Ti$_4$IrAg (P4/mmm) was studied in HISS, where its calculated E$_{gap}$ equals 0.0 eV.
Within HSE06, YPdZn2Al (Imm2) is found to have a calculated E$_{gap}$ of 0.0 eV.
Ag$_2$SiSe$_3$ (Cmc2$_1$) was studied in BLYP, where its calculated E$_{gap}$ equals 0.5 eV.
Ir$_2$GaAl (P4/mmm) (constrained to the Co$_2$GaAl lattice) was studied in r2SCAN, where its calculated E$_{gap}$ equals 0.0 eV.
Within HSE06, rock-salt ZnO (Fm-3m) (-1% uniaxial strain along [001]) is found to have a calculated E$_{gap}$ of 2.7 eV. When unstrained ZnO (wurtzite, P63mc) is measured, the band gap is 3.37 eV (bulk).
YGeS (P4/nmm) was studied in HISS, where its calculated E$_{gap}$ equals 0.0 eV.
Within HISS, SbCl2Br (P1) is found to have a calculated E$_{gap}$ of 3.2 eV.
Within HSE06, TiCu$_2$Al (Fm$\bar{3}$m) is found to have a calculated E$_{gap}$ of 0.0 eV.